silicon (100) surface (2×1) whose dimers each carry one hydrogen atom and one OH group, with all the groups on the same side of the row, intact adsorbed ClF3, coverage 0.85 per nm²; r2SCAN on r2SCAN+rVV10 geometries (remark: the surface is metastable, as it has a lower form; at best metastable, as a reacted form is lower); shift of the vacuum level by the adsorbate (relative to the adsorbate-free surface): 0.59 eV
manganese substituted for silicon at the (113) twin boundary in C54-structured TiSi2, one solute atom per 0.72 nm², with a the shortest axis and c the longest; DFT (PBEsol) (remark: not checked against measurements; the fracture surfaces are metastable; may depend strongly on the coverage); Rice-Wang change in the work of separation per solute atom (negative if embrittling) (solute at its most stable site on either fracture surface): 0.80 eV
AlIr in Pm-3m, Hf diffusing by the vacancy mechanism, on Al's site, paired with a vacancy of Al; RPBE on r2SCAN geometries (remark: not checked against measurements); solute-vacancy binding energy (positive if they attract): 0.12 eV
wurtzite GaN in P63mc, B on Ga's site next to Fe on Ga's site, in its lowest form at each charge; DFT (r2SCAN) (remark: not checked against measurements); relaxation volume (charge +1, Fermi level at the valence band top): -7.8 Å³; relaxation volume (charge +1, Fermi level at the conduction band bottom): -2.1 Å³; slope of the formation energy with tensile biaxial strain in the (001) plane (charge +1, Fermi level at the valence band top): 90 meV/%; slope of the formation energy with tensile strain under uniaxial stress along [100] (charge +1, Fermi level at the valence band top, minimum over orientations): -10 meV/%; slope of the formation energy with tensile strain under uniaxial stress along [100] (charge +1, Fermi level at the valence band top, maximum over orientations): 81 meV/%
monoclinic hafnium oxide, Sr_Hf–Zr_Hf complex, charge -1, spin 1/2, about C1 symmetry, nucleus: Hf with 7 O at 2.04 to 2.21 Å, 3.09 Å from the atom with the most spin; PBEsol on HSE06 geometries (remark: the isotropic part lacks core polarization); isotropic ¹⁷⁷Hf hyperfine coupling a: -6.64 MHz; axial ¹⁷⁷Hf hyperfine coupling b (A∥ = a + 2b): -0.25 MHz
bcc Mo Σ9 (221)[1-10] symmetrical tilt grain boundary containing Ti, substituting for Mo, 3.36 solute atoms per nm²; DFT (r2SCAN); shortest Ti-Mo distance: 2.71 Å; Bader charge of the Ti solute: 1.26 e; expansion normal to the boundary, relative to the clean one: 0.00 Å
gallium zinc oxide (amorphous, 1 Ga per 2 Zn), O atom (bonded to 2 Ga and 1 Zn; 3.65 Å from the defect) at interstitial H (charge +1; as a hydroxyl; nearest metals Ga at 2.4 Å, Zn at 2.4 Å, Zn at 2.5 Å, Zn at 2.9 Å and Zn at 3.0 Å); HSE06 on r2SCAN geometries (remark: such values missed their lab check; a learned potential made the glass; includes a lasting rearrangement of the glass); quadrupole coupling C_Q of ¹⁷O: 4.65 MHz
orthorhombic (Pca2_1) Hf0.5Zr0.5O2(001) ferroelectric capacitor with O-terminated RuO2(100) electrodes at zero bias, 8 cation planes thick, ordered alloy, rutile RuO2 strained to fit the film, abrupt single-domain model, polarization counted from cubic fluorite, with 1/2 O removed and 1/2 F added for each outermost cation at its top interface, polarized away from the top interface; PBEsol on r2SCAN+rVV10 geometries (remark: not checked against measurements; sensitive to spin; sensitive to spin in the reference capacitor; the reference film became distorted at an interface); shift of the top interface's electron barrier from the stoichiometric interface's: -0.53 eV
cyclo[CCHCHCHCHCH]_ad → CHCHCHCHCHC_ad on the (0001) surface of Co; harmonic transition-state theory on r2SCAN+rVV10//rev-vdW-DF2 (remark: the same calculation in rev-vdW-DF2 missed its lab check on barriers; its magnetic state may differ from rev-vdW-DF2's); log10 of the backward rate constant in s⁻¹ (300 °C): 8.7
4H-silicon carbide in P6_3mc, Ti_Si–C_i complex, 4H polytype, charge +1, spin 1/2, on the quasi-cubic site of Si, about Cs symmetry, nucleus: C with 4 Si at 1.87 to 1.89 Å, 3.05 Å from the atom with the most spin, mean of 2 alike; r2SCAN on HSE06 geometries (remark: this charge is never the stable one; in a test radical the isotropic part was over 25% off the all-electron value); isotropic ¹³C hyperfine coupling a: 11.8 MHz; axial ¹³C hyperfine coupling b (A∥ = a + 2b): 2.02 MHz
a-SiO2 with 2.1 OSiMe3/nm² and 2.1 OH/nm², C atom (in C4H8O; bonded to 3 H and C) of reacted butanal (turned into C5H11O (with CH3 from the slab, on Si)), coverage 0.69 per nm²; PBEsol ΔSCF on r2SCAN+rVV10 geometries (remark: not checked against measurements; one small patch, and a learned potential made the glass; the surface is metastable, as it has a lower form; other products may be lower); core-level C 1s binding-energy shift (relative to C bonded to 3 H and C in gaseous butanal): -1.34 eV
indium gallium oxide (amorphous, 3 In per 1 Ga), In atom (bonded to 5 O; 3.91 Å from the defect) at interstitial H (charge +1; as a hydroxyl; nearest metals In at 2.4 Å, In at 2.6 Å, In at 2.6 Å, In at 2.8 Å and In at 2.9 Å); DFT (r2SCAN) (remark: such values missed their lab check, which had only other elements; a learned potential made the glass); quadrupole coupling C_Q of ¹¹⁵In: 259 MHz; field-gradient asymmetry η: 0.68
bilayer of GaSe-type In2SeTe (Se-In-In-Te from the bottom) in AbbA AccA stacking, sites lettered from the bottom, anions in capitals; optB86b-vdW (remark: not checked against measurements); electrostatic potential step (vacuum above minus below): 595.2 mV
reaction N2O* → N2* + O* on Ru(0001) precovered with 0.6 p-cymene per nm², 1.59 nm² cell, cymene: p-cymene; harmonic transition-state theory on rev-vdW-DF2 (remark: this method missed its lab check on clean surfaces' barriers); log10 of the forward rate constant in s⁻¹ (200 °C): 11.4; log10 of the forward rate constant in s⁻¹ (300 °C): 11.6; log10 of the forward rate constant in s⁻¹ (400 °C): 11.7; log10 of the backward rate constant in s⁻¹ (300 °C, per site at unit coverages): -13.8
molybdenum disilicide in I4/mmm, vanadium hopping between interstitial positions; PBEsol on r2SCAN geometries (remark: not checked against measurements; may not be converged with the cell's size); solution energy at the highest saddle (against bulk V): 6.67 eV
adsorbate-free Cu (111) facet, C atom (bonded to 2 H, N and C; one of 4 alike) of intact adsorbed SiH2(NEt2)2, coverage 0.67 per nm²; r2SCAN ΔSCF on r2SCAN+rVV10 geometries (remark: not checked against measurements); core-level C 1s binding-energy shift (relative to C bonded to 2 H, N and C in gaseous SiH2(NEt2)2, after adding the adsorbate-free surface's work function): -0.41 eV; initial-state part of the C 1s shift (relative to C bonded to 2 H, N and C in gaseous SiH2(NEt2)2, after adding the adsorbate-free surface's work function): 1.25 eV; final-state (screening) part of the C 1s shift (relative to C bonded to 2 H, N and C in gaseous SiH2(NEt2)2, after adding the adsorbate-free surface's work function): -1.66 eV